Calculated properties

Calculations on HfZr3O8 (space group I-42m) (at 3 GPa) with DFT-PBEsol yield an electron effective mass of 0.77 m0.

Calculations on LiZnH2 (space group P4/mmm) (on the lattice of AgZnH2) with DFT-PBEsol yield a density of states within about 0.2 eV of the Fermi energy of 0.198 states/eV per atom and a ⟨v_F⟩ of 8.909 10⁵ m/s.

Calculations on Zr2PbSrO6 (space group P4/mmm) with DFT-PBE yield an average volume per atom of 14.6 A^3/atom.

Calculations on Sn2ReMoS8 (space group P3m1) (uniaxial ε_[11-20] = +2.4%, ε_⊥ = 0) with rev-vdW-DF2 yield a computed electronic band gap of 0.00 eV.

With PBEsol+D3(BJ), we obtain for ordered Mg0.25Cd0.25Zn0.5O (space group Amm2) (biaxially strained by -2.4% in the (001) plane) a m_h* (harmonic average over directions) of 0.460 m0.

Calculations on LaLuO3 (space group P3m1) (-2.4% biaxial strain in the (0001) plane, other dimensions held) with DFT (LDA) yield a strain energy of 22.23 meV per atom and an average in-plane stress (tensile positive) of -10.93 GPa.

Calculations on ordered Hg0.75Zn0.25S0.5Se0.5 (space group P3m1) with MACE-MPA-0 (machine-learned potential) yield a lowest ω_opt(Γ) (< 0 if imaginary) of 19.22 cm⁻¹.

With PBE+D3(BJ), we obtain for PtVHfSe6 (space group P3m1) (biaxially strained by +1% in the (11-20) plane) a net spin moment of 0.13 μ_B/atom.